r²SCAN run on HfC in Fm-3m, dissolved Y, rich limits set by the pure elements or spontaneous vacancies, ignoring other compounds (remark: this method missed its lab check; this route is in doubt) finished: equilibrium activation energy of diffusion by Hf vacancies, from its most stable site (Hf-rich) = 12.74 eV, equilibrium activation energy of diffusion by Hf vacancies, from its most stable site (C-rich) = 11.30 eV